Calculations on monoclinic Ba5B4O10F2 [#15] with DFT (r2SCAN) yield a per-atom electron population of the occupied F(2p) states of 5.8 and a barycentre of the filled part of the F 2p band referenced to the valence band edge E_v of -3.16 eV. With DFT (r2SCAN), we obtain for hexagonal ScFe3B2 [#191] a mean atomic volume of 10.7 A^3/atom. Calculations on Ag2(HF)2(HF2)F2 [C2/c] with DFT (r2SCAN) yield an E_hull of 43 meV atom⁻¹, a cohesive energy of the solid of 3.09 eV atom⁻¹ and a D_calc of 3.43 g/cc. With r2SCAN+rVV10, we obtain for monoclinic Sr3Er2UAs6 [#12] (remark: 4f levels left out) a theoretical direct gap E_g^dir of 0.75 eV, a theoretical band gap with SOC of 0.58 eV and a theoretical minimum vertical band gap in the presence of SOC of 0.59 eV. Calculations on RaH2Cl4 [Fddd] with r2SCAN+rVV10 shifted to the HSE06 gap yield a lowest photon energy with direct absorption coefficient α_dir ≥ 1 μm⁻¹ of 6.93 eV, a theoretical onset energy in excess of the band gap E_g of 0.08 eV, a lowest photon energy with direct absorption coefficient α_dir ≥ 10 μm⁻¹ of 7.25 eV, a linear absorption coefficient (direct transitions, 589 nm) of 0.00 per μm and a limiting efficiency of a 0.5-micrometre-thick solar cell based on the direct absorption spectrum of 0.0 %. Calculations on orthorhombic silicon(IV) oxide (SiO2) [#74] with r2SCAN shifted to the HSE06 gap yield a lowest photon energy with direct absorption coefficient α_dir ≥ 1 μm⁻¹ of 9.13 eV, a theoretical onset energy in excess of the band gap E_g of 1.96 eV, a lowest photon energy with direct absorption coefficient α_dir ≥ 10 μm⁻¹ of 9.50 eV, a linear absorption coefficient (direct transitions, 589 nm) of 0.00 per μm and a limiting efficiency of a 0.5-micrometre-thick solar cell based on the direct absorption spectrum of 0.0 %. Calculations on triclinic C14H14IN3 [#2] with r2SCAN+rVV10 yield a mean atomic volume of 10.0 A^3/atom. Calculations on rhombohedral Y2SnAs [#166] with r2SCAN+rVV10 yield an yttrium electric field gradient (V_zz) of -0.63 ×10²¹ V/m², a quadrupole asymmetry parameter for yttrium of 0.00, a tin electric field gradient (V_zz) of -26.8 ×10²¹ V/m², a quadrupole asymmetry parameter for tin of 0.00, an arsenic electric field gradient (V_zz) of -0.11 ×10²¹ V/m² and a quadrupole asymmetry parameter for arsenic of 0.00. Calculations on monoclinic La2AgPtO6 [#12] with r2SCAN shifted to the HSE06 gap yield a long-wavelength limit of the optical refractive index n_∞ of 2.74, an ε_∞ of 7.53, an index of refraction at 589 nm of 2.50, a birefringence in the long-wavelength limit of 0.622, a birefringence at a wavelength of 589 nm of 0.467 and a lowest photon energy with direct absorption coefficient α_dir ≥ 1 μm⁻¹ of 1.47 eV. Calculations on orthorhombic Ag5VS4Br2 [#38] with DFT (r2SCAN) yield a vanadium electric field gradient (V_zz) of -0.45 ×10²¹ V/m², a quadrupole asymmetry parameter for vanadium of 0.89, a V NQCC (absolute value) of 0.568 MHz, a highest nuclear quadrupole resonance frequency of vanadium of 0.111 MHz, a bromine electric field gradient (V_zz) of -13.5 ×10²¹ V/m² and a quadrupole asymmetry parameter for bromine of 0.59. Calculations on tetragonal RuBi4 [#125] with r2SCAN+rVV10 yield a ruthenium electric field gradient (V_zz) of -2.48 ×10²¹ V/m², a quadrupole asymmetry parameter for ruthenium of 0.00, a Ru NQCC (absolute value) of 27.5 MHz, a highest nuclear quadrupole resonance frequency of ruthenium of 8.26 MHz, a bismuth electric field gradient (V_zz) of -28.2 ×10²¹ V/m² and a quadrupole asymmetry parameter for bismuth of 0.54. With DFT (r2SCAN), we obtain for tetragonal Ba2RhPt3As4 [#115] a nearest-neighbour bond length d(Pt–As) of 2.54 angstrom, a nearest-neighbour bond length d(Rh–As) of 2.57 angstrom and a nearest-neighbour bond length d(Ba–As) of 3.36 angstrom. Calculations on monoclinic AgHfTeO6 [#15] with DFT (r2SCAN) yield a DOS effective mass m_d* of the conduction band of 3.8 m_0, a N_c at 300 K of 1.8e+20 cm⁻³, an energy separation to the next conduction band of the same spin of 0.04 eV, a valence-band hole effective mass of 2.8 m_0, a density of states effective mass of holes of 4.0 m_0 and an effective density of states at the valence band edge at 300 K of 2e+20 cm⁻³. With DFT (r2SCAN), we obtain for triclinic Li4SnP6O18 [#1] a formation energy per atom of -2.32 eV atom⁻¹. With DFT (r2SCAN), we obtain for monoclinic Ta6Ru5Rh [#12] a plasma energy of 3.50 eV, a square root of the mean-square Fermi velocity of 3.98 ×10⁵ m/s, a product of electrical resistivity ρ and carrier mean free path λ of 18.1 ×10⁻¹⁶ Ω m², a minimum plasma frequency of 3.07 eV, a highest plasma frequency ω_p in any direction of 4.04 eV and a best-axis ρλ of 13.9 ×10⁻¹⁶ Ω m². Calculations on triclinic K2UCl4F2 [#2] with r2SCAN+U yield a formation energy per atom of -2.69 eV atom⁻¹. With DFT (r2SCAN), we obtain for tetragonal RhIrGaAl [#99] an ε_2 at 0.5 eV excluding the intraband (Drude) term of 19, an ε_2 at 0.75 eV excluding the intraband (Drude) term of 26, an ε_2 at 1 eV excluding the intraband (Drude) term of 24, an ε_2 at 1.25 eV excluding the intraband (Drude) term of 22, an ε_2 at 1.5 eV excluding the intraband (Drude) term of 19 and an ε_2 at 2 eV excluding the intraband (Drude) term of 15. Calculations on monoclinic VPt8Ga2 [#12] with DFT (r2SCAN) yield a DOS at E_F of 0.82 per eV per atom. With DFT (r2SCAN), we obtain for ZrCu4Al [P6/mmm] a smallest copper–copper separation d_min of 2.38 angstrom, a nearest-neighbour bond length d(Cu–Al) of 2.71 angstrom and a nearest-neighbour bond length d(Zr–Cu) of 2.87 angstrom. With DFT (r2SCAN), we obtain for orthorhombic Nb6ZnSn [#65] a bulk modulus B of 168 GPa. Calculations on hexagonal K6CoSe4 [#186] with r2SCAN+rVV10 yield a max. atomic-sphere spin moment m_s of 2.42 μB, a mean spin-splitting energy over the uppermost 1 eV of the occupied bands of 0.001 eV, a mean spin-splitting energy over the first 1 eV of the unoccupied bands of 0.001 eV and a ΔE (lowest non-altermagnetic order minus lowest altermagnetic order) of 0.1 meV per magnetic atom. With DFT (r2SCAN), we obtain for trigonal TiNbSnC [#164] an ε_2 at 0.5 eV excluding the intraband (Drude) term of 54, an ε_2 at 0.75 eV excluding the intraband (Drude) term of 48, an ε_2 at 1 eV excluding the intraband (Drude) term of 38, an ε_2 at 1.25 eV excluding the intraband (Drude) term of 24, an ε_2 at 1.5 eV excluding the intraband (Drude) term of 21 and an ε_2 at 2 eV excluding the intraband (Drude) term of 14. With r2SCAN+rVV10, we obtain for Sr2MnAs2 [Ibam] a strontium electric field gradient (V_zz) of -2.21 ×10²¹ V/m², a quadrupole asymmetry parameter for strontium of 0.37, a Sr NQCC (absolute value) of 16.3 MHz, a highest nuclear quadrupole resonance frequency of strontium of 2.69 MHz, a manganese electric field gradient (V_zz) of -0.98 ×10²¹ V/m² and a quadrupole asymmetry parameter for manganese of 0.56. With DFT (r2SCAN), we obtain for Ti4SnC2P [P-6m2] a PDOS(E_F) of titanium 3d orbitals per eV per atom of Ti of 0.49, a PDOS(E_F) of tin 5s orbitals per eV per atom of Sn of 0.009, a PDOS(E_F) of tin 5p orbitals per eV per atom of Sn of 0.071, a PDOS(E_F) of carbon 2p orbitals per eV per atom of C of 0.025 and a PDOS(E_F) of phosphorus 3p orbitals per eV per atom of P of 0.15.